Calculated properties

compound	space group	case	method	result	lab value
Er₂Mn₂O₇	No. 227	-	r2SCAN+U	mass density 7.75 g/cc; signed distance to the hull of all other phases (positive above) -62 meV atom⁻¹	-
NiIr₂O₅	No. 8	-	r2SCAN+U	mass density 10.53 g/cc; signed distance to the hull of all other phases (positive above) 44 meV atom⁻¹; D(EF) 0.37 per eV per atom	-
Tb₆CrBiTe	No. 174	-	r2SCAN	mass density 8.60 g/cc; D(EF) 0.375 per eV per atom	-
HfMnNiZn2Ge4	Cmcm	-	r2SCAN	mass density 8.47 g/cc; signed distance to the hull of all other phases (positive above) 81 meV atom⁻¹; energy of cohesion 3.87 eV/atom; D(EF) 0.29 per eV per atom	-
CaB₂O₄	No. 14	-	r2SCAN	mass density 3.33 g/cc; signed distance to the hull of all other phases (positive above) 33 meV atom⁻¹; energy of cohesion 6.56 eV/atom	CaB2O4 (calciborite, Pccn): density = 2.88 g/cm³ (directly measured, natural mineral)
ZnAl₃O₅	No. 11	spin-unpolarized	r2SCAN	mass density 3.82 g/cc; energy of cohesion 5.83 eV/atom; D(EF) 0.025 per eV per atom	-
Y₂Cu₅Bi	No. 123	-	r2SCAN	mass density 8.31 g/cc; signed distance to the hull of all other phases (positive above) 283 meV atom⁻¹; energy of cohesion 3.89 eV/atom; D(EF) 0.40 per eV per atom	-
Mg₂ScNbO₆	No. 146	-	r2SCAN	mass density 4.28 g/cc; signed distance to the hull of all other phases (positive above) 21 meV atom⁻¹; energy of cohesion 6.29 eV/atom	-
Ta₂Nb₆Ge	No. 148	-	r2SCAN	mass density 10.34 g/cc; signed distance to the hull of all other phases (positive above) 91 meV atom⁻¹; energy of cohesion 6.57 eV/atom; D(EF) 1.00 per eV per atom	-
ZrS₃	No. 11	-	r2SCAN+rVV10	mass density 3.72 g/cc; energy of cohesion 5.24 eV/atom	density = 3.66 g/cm³ (monoclinic, 298 K)
Ta₂SiO₇	No. 15	-	r2SCAN+rVV10	mass density 6.99 g/cc; signed distance to the hull of all other phases (positive above) 36 meV atom⁻¹; energy of cohesion 7.22 eV/atom	-
Li6LaAs3	P1	-	r2SCAN	mass density 3.74 g/cc; energy of cohesion 3.16 eV/atom	-